Computed values

Within SevenNet-0 (machine-learned potential), the neutral point defect Hf_i in Ta2HfMgO8 [C2, No. 5] (24-atom simulation cell, with respect to the elemental phases) is found to have a formation energy E_f of 3.1 eV.
Within EAM (force field), the neutral point defect Ru_i in Ru (36-atom simulation cell, with respect to the elemental phases) is found to have a formation energy E_f of 5.6 eV.
The neutral point defect V_Mg (site 6 of 6) in Mg6SbAs3 [Cm, No. 8] (30-atom simulation cell, with respect to the elemental phases) was studied in r2SCAN, where its formation energy E_f equals 2.4 eV.
The neutral point defect V_N (next to 3 Al and 3 Sc) in Al2InSc2N5 [R-3m, No. 166] (40-atom simulation cell, with respect to the elemental phases) was studied in PET-OMat-S (machine-learned potential), where its formation energy E_f equals 3.6 eV.
A neutral S vacancy (site 6 of 6) in NbWS3Se [P1] (24-atom cell, from the pure elements) was studied in vdW-DF-cx (remark: doubtful: it includes the strain energy of another functional's geometry), where its formation energy E_f equals 3.6 eV.
The neutral point defect V_Nb in NbTaC2 [Pmm2, No. 25] (32-atom simulation cell, with respect to the elemental phases) was studied in PBEsol, where its formation energy E_f equals 4.4 eV.
Within PBEsol, the neutral point defect V_Ga (site 2 of 5) in AlGa5N6 [Cm, No. 8] (36-atom simulation cell, with respect to the elemental phases) is found to have a formation energy E_f of 7.6 eV.
Within MS2, the neutral point defect Ta_Nb in NbTaO5 [Pmc21, No. 26] (28-atom simulation cell, with respect to the elemental phases) (remark: doubtful: it includes the strain energy of another functional's geometry) is found to have a formation energy E_f of -0.3 eV.
The neutral point defect V_N (site 2 of 3) in Zr2Hf3N5 [R-3m, No. 166] (30-atom simulation cell, with respect to the elemental phases) was studied in PBE, where its formation energy E_f equals 3.0 eV.
The neutral point defect V_S in shandite Sn2Co3S2 (28-atom simulation cell, with respect to the elemental phases) was studied in SevenNet-l3i5 (machine-learned potential), where its formation energy E_f equals 1.9 eV.
Within PBEsol, the neutral point defect Si_Ge (site 4 of 5) in SiGe5N8 [Pm, No. 6] (28-atom simulation cell, with respect to the elemental phases) is found to have a formation energy E_f of -2.3 eV.
The neutral point defect Hg_Ga (site 1 of 2) in defect chalcopyrite Ga2HgSe4 (35-atom simulation cell, with respect to the elemental phases) was studied in r2SCAN, where its formation energy E_f equals 2.3 eV.